DFT results

rev-vdW-DF2 predicts that solid Ga(C4H10NO)(Me)2 (C4H10NO has SMILES CNCCC[O-]) (molecular crystal, space group P21, 2 formula units per primitive cell) has a calculated density of 1.430 g/cm^3 and a lattice constant along the unique axis of 7.126 angstrom.
LDA gives HfO2 in the tetragonal P42/nmc phase (epitaxially strained to the (011) plane of the polar phase at +3% biaxial strain, in its own lowest-energy orientation) (remark: not checked against measurements; the tetragonal cell is distorted, and is tetragonal only on average) a mean electronic dielectric constant of 5.09.